DFT results

Ru(0001), with a quarter layer of O in hcp hollows (2×2), N atom (bonded to 3 C and Al) of intact adsorbed AlH3(NMe3), coverage 0.99 per nm²
functional: r²SCAN on r²SCAN+rVV10 geometries
remark: at best metastable, as a reacted form is lower; the hole is probably overscreened in this small cell
Bader charge of N with the core hole (hole charge included): -1.18 e
gain in QTAIM electron population of the adsorbate due to the core hole (exaggerates the charge transfer): 0.26

wurtzite ZnO co-doped with Na (8.33% of cation sites) and Ga (8.33% of cation sites), no applied stress, one SQS realization with cell contents Zn40Na4Ga4O48, uniformly poled (one domain)
functional: DFT-LDA
remark: not checked against measurements
piezoelectric stress coefficient e33: 1.38 C/m²
piezoelectric stress coefficient e31: -0.61 C/m²
piezoelectric stress coefficient e15: -0.50 C/m²
e31,f piezoelectric coefficient of a substrate-clamped film: -1.37 C/m²

magnesium–bismuth neutral-atom pair in isolation, state: lowest found, energy reference: free atoms
functional: scalar-relativistic ωB97M-V
remark: not checked against measurements; lacks spin-orbit coupling, which matters here
interatomic potential energy U(r) at r = 1 Å: 132.3 eV
interatomic potential energy U(r) at r = 1.1 Å: 86.29 eV
interatomic potential energy U(r) at r = 1.2 Å: 57.65 eV
interatomic potential energy U(r) at r = 1.3 Å: 39.41 eV
interatomic potential energy U(r) at r = 1.4 Å: 27.43 eV
interatomic potential energy U(r) at r = 1.5 Å: 19.22 eV

SiOCH model surface of methylated a-SiO2 (2.8 Si-CH3/nm², 1.4 OH/nm²), butylphosphonic acid adsorbed, 1.45 nm² periodic slab model
functional: HSE06-D3(BJ)//r²SCAN+rVV10
remark: not checked against measurements; one patch of a glass that a learned potential made; the slab may have a lower form
non-dissociative adsorption energy (negative if bound): -1.35 eV

interstitial F in amorphous In-Ga-Zn-O with an In:Ga:Zn atomic ratio of 1:2:1, charge -1, as a fluoride ion, with F bonded to Ga at 1.97 Å, Zn at 2.11 Å, In at 2.45 Å
functional: r2SCAN meta-GGA
remark: a learned potential made the glass
largest harmonic vibrational wavenumber with only the defect atoms free to move: 386 cm⁻¹
q_Bader of that F: -0.79 e

gas-phase dissociative ionization e⁻ + AlMe(NEt2) → Al(NEt2) + CH3⁺ + 2 e⁻
functional: B2GP-PLYP-D3(BJ)//ωB97X-D3(BJ)
remark: not checked against measurements
thermodynamic energy threshold E_thr at 0 K: 11.43 eV

cobalt disilicide (Fm-3m), fluorite-type structure, under a constant hydrostatic pressure of 8 GPa, in shear on (001) along [110], other stresses relaxed, stress and strain counted from the hydrostatic state
functional: r2SCAN meta-GGA
remark: past the first instability in r2SCAN
volumetric strain at a shear strain of 28%: 1.9 %
volumetric strain at a shear strain of 31.5%: 2.5 %
volumetric strain at a shear strain of 35%: 3.4 %
volumetric strain at a shear strain of 38.5%: 4.2 %
volumetric strain at a shear strain of 42%: 4.9 %

V_O with 2 added F near the a-Al2O3/a-InGaZn4O7 interface, z = 0.4 Å into amorphous Al2O3, with z = 0 at interface 2
functional: HSE06 hybrid DFT
remark: one site in one model; a nearby site is lower; a lower state of another sort isn't counted; includes a wider rearrangement of the stack; an unsure charge correction; a lower structure may be missing; not checked against measurements
energy released on binding 2 free F atoms, for E_F = E_VBM of amorphous InGaZn4O7: 4.33 eV
binding energy against dissociation into 2 free F atoms (positive = bound), at E_F = E_V + E_g/2 of amorphous InGaZn4O7: 6.81 eV
energy released on binding 2 free F atoms, for E_F = E_CBM of amorphous InGaZn4O7: 9.28 eV

pristine Co(0001), reaction AlMe2(OiPr) → AlMe(OiPr)* + Me* (AlMe2(OiPr) = isopropoxodimethylaluminium), 0.84 nm² slab cell, gas phase at 10 Pa
functional: transition-state theory on rev-vdW-DF2//r²SCAN+rVV10
remark: this method missed its lab check on sticking probabilities; no saddle was found
log10 of the forward rate per site in s⁻¹ at 250 °C, ignoring the reverse reaction: 4.3

amorphous HfO2 with 6.7 OH/nm², reaction C5H13O3Si* + H2O → C5H14O3Si + OH* at a full inhibitor layer of trimethoxy(propyl)silane (bound by Si(nPr)(OMe)3 + H* → SiC5H13O2* + CH4O; 2.5 per nm²), 1.19 nm² slab cell, gas phase at 10 Pa
functional: transition-state theory on r²SCAN+rVV10
remark: this method missed its lab check on layers' densities and losses; one patch of a glass that a learned potential made; the loss may only thin the layer
base-10 logarithm of the per-site net rate in s⁻¹ at 150 °C, assuming no competing reactions: -1.5
base-10 logarithm of the per-site net rate in s⁻¹ at 250 °C, assuming no competing reactions: -1.1
base-10 logarithm of the per-site net rate in s⁻¹ at 350 °C, assuming no competing reactions: -0.8
base-10 logarithm of the per-site net rate in s⁻¹ at 450 °C, assuming no competing reactions: -0.6

HfCp(NMe2)3 adsorbed on W(110), with half a layer of O in threefold hollows (2×1), adsorbed without dissociation, 0.88/nm²
functional: rev-vdW-DF2
remark: at best metastable, as a reacted form is lower in r2SCAN+rVV10
shortest Hf(adsorbate)-O(surface) bond length: 2.21 angstrom

Au monomer at a close-packed step on Cu(100)
functional: RPBE
remark: the same calculation in r2SCAN+rVV10 missed its lab check on metal adatoms
adsorption energy at the step foot, relative to the free atom (negative = bound): -2.897 eV

gas-phase reaction SnMe3Et → SnMe3 + Et
functional: PBE0-D3(BJ)
initial-state Sn-C bond length for the ligand that is lost: 2.159 angstrom
sum of Wiberg-Mayer bond orders to the leaving ligand: 0.86
relaxed force constant of the dissociating bond: 204 N/m
total Bader charge of the departing ligand in the reactant complex: -0.38 e
D_e (frozen fragment geometries): 310 kJ mol⁻¹

the reaction SiH3SiH2* → SiH3* + SiH2* on Co/Si-terminated CoSi(100) precovered with 12.8 Si per nm², 1.17 nm² cell
functional: rev-vdW-DF2
remark: this method missed its lab check on clean surfaces' barriers
forward activation barrier from the adsorbed reactant: 0.99 eV
E_TS − E(separately adsorbed products): 1.20 eV
E_TS(covered) − E_TS(clean), both relative to the gas phase: 2.45 eV

Si2H6 adsorbed on Si(111)-(1×1)-H with monolayer H termination of the top Si atoms, adsorbed without dissociation, 0.87/nm²
functional: ωB97M-V//r²SCAN+rVV10
remark: not checked against measurements
energy of adsorption, negative when adsorption is favorable: -0.27 eV

4-layer stack of GaSe in AbbA BccB AbbA BccB stacking, stacking listed bottom to top, anions in uppercase
functional: r²SCAN+rVV10
remark: not checked against measurements
binding energy per pair of adjacent layers: 15.01 meV/Å^2
change in electrostatic potential from the bottom vacuum to the top vacuum: -16.9 mV
out-of-plane dipole moment per unit area P_2D (positive upward): -0.150 pC/m

elementary step CH3OH* → CH3O* + H* on Br-covered Mo(110) with 6.2 preadsorbed Br atoms per nm², periodic surface cell of 1.12 square nanometres
functional: RPBE//rev-vdW-DF2
forward activation barrier from the adsorbed reactant: 0.52 eV
E_TS − E(separately adsorbed products): 1.63 eV
E_TS(covered) − E_TS(clean), both relative to the gas phase: 0.35 eV

Os2Al3 (I4/mmm)
functional: r²SCAN+SOC
remark: not checked against measurements
aa component of the squared intraband plasma frequency, (ħω_p,aa)²: 20.2 eV²
c-axis Drude plasma energy squared: 4.95 eV²

amorphous SiOₓ with x = 1.75 (modelled as Si40O70), one H2O molecule
functional: r²SCAN+rVV10
remark: not checked against measurements; the glass is a bond-switching model
overall permeation barrier along the optimal minimum-energy path (MEP) through the glass, referenced to the isolated gas species (5-cell median): 0.27 eV
permeation activation energy E_P including zero-point energy (highest point of the easiest path across the glass, gas-phase reference, 5-cell median): 0.37 eV
migration barrier from the lowest-energy site to the highest saddle point on the most favorable path through the glass, median across 5 simulation cells: 0.79 eV
ZPE-corrected diffusion barrier (highest point on the lowest-barrier path through the glass, relative to the most stable site, median of 5 cells): 0.81 eV

wurtzite Al0.67Sc0.33N with Y on 8.33% of the cation sites, (0001) film at 0% biaxial strain, one quasi-random Al28Sc16Y4N48 cell
functional: DFT-LDA
remark: not checked against measurements
static dielectric constant perpendicular to c at fixed strain: 10.47
ε_∥(0) for E ∥ c at fixed strain: 14.87

gas-phase DEA reaction TiHCl3 + e⁻ → TiHCl2 + Cl⁻
functional: r²SCAN-D4//ωB97X-D3(BJ)
remark: not checked against measurements
thermodynamic energy threshold E_thr at 0 K: 0.89 eV

amorphous In-Ga oxide (In:Ga = 1:1), O atom (neighbours Ga at 1.90 Å (which has 5 O), Ga at 2.01 Å (5 O), Ga at 2.07 Å (5 O), In at 2.26 Å (6 O)), defect-free, quenched sample 1, 1 eV broadening, energy scale calibrated to ZnO's measured peak
functional: r²SCAN with a full core hole
remark: not checked against measurements; a learned potential made the glass
cross section at the 1st of 5 maxima in the O K-edge NEXAFS spectrum: 1.16 Mb
O K-edge XANES peak height (absolute cross section, 2nd of 5 peaks): 0.72 Mb
σ_peak (O K-edge XAS, peak 3 of 5): 0.83 Mb
oxygen K-edge X-ray absorption cross section at peak 4 of 5: 0.82 Mb
oxygen K-edge X-ray absorption cross section at peak 5 of 5: 0.40 Mb

aqueous cleavage of the Si-Si bond of SiH(OH)-SiH2 in the ring SiH(OH)(SiH2)4 (a cluster model of amorphous silicon) by OH⁻, direct mechanism with no adduct intermediate, 3 additional explicit waters, etchant concentration 1 mol/L
functional: ωB97M-V/SMD//B3LYP-D4
remark: this method missed its lab check; the change with temperature is unreliable; a lower path may exist
effective activation Gibbs energy at 80 °C (maximum rise above the lowest preceding minimum, reactants included): 75.9 kJ mol⁻¹
log10 of the Eyring rate constant per bond (s⁻¹) at 80 °C and 1 M etchant: 1.6

amorphous oxide of In and Ga in the atomic ratio 3:1, O atom (bonded to 4 In at 2.10 to 2.21 Å), defect-free quenched configuration #2
functional: HSE06 on r²SCAN geometries
remark: such values missed their lab check; a learned potential made the glass
oxygen-17 quadrupolar coupling C_Q: 1.54 MHz